Calculated properties

## SrRh₄Si₃ (P4/mmm)
r²SCAN results
ΔHf: -0.90 eV per atom

## Ba₂SrTeO₆ (R-3)
r²SCAN results
ΔHf: -2.56 eV per atom

## Ba₃Ta₂S₆ (Pm), no spin
r2SCAN+rVV10 results
ΔHf: -1.77 eV per atom

## Cu₂Co₂Te₅Se (Pmmn)
r²SCAN results
ΔHf: -0.09 eV per atom

## Pd₅S₂ (C2/c)
r²SCAN results
ΔHf: -0.24 eV per atom

## CuAlP₄ (P2₁/c)
r²SCAN results
ΔHf: -0.29 eV per atom

## LiMg14Ni4TcO20 (P2/m)
r2SCAN+U results
ΔHf: -2.55 eV per atom

## Co₅Pt₄ (Cmcm)
r²SCAN results
ΔHf: -0.07 eV per atom

## Cu₂RhSiTe₄ (I-42m)
HSE results
ΔHf: -0.15 eV per atom

## WOs₃Ir₃ (P6₃/m)
r²SCAN results
ΔHf: -0.18 eV per atom

## W₅Si₃ (P4/nmm)
r²SCAN results
ΔHf: -0.17 eV per atom
observed: W5Si3 (I4/mcm): formation enthalpy -32.16 kcal/mol (298 K)

## Li8Ti12B32I (R-3m)
r²SCAN results
ΔHf: -0.88 eV per atom

## LaAg₂AlS₄ (I222)
r²SCAN results
ΔHf: -1.22 eV per atom

## BaPtSe₂ (Cmcm)
r2SCAN+rVV10 results
ΔHf: -1.29 eV per atom

## HgSc2HfS6 (I41/amd)
r²SCAN results
ΔHf: -1.67 eV per atom

## Nb5S2 (I4/mmm)
r2SCAN+D4 results
ΔHf: -0.68 eV per atom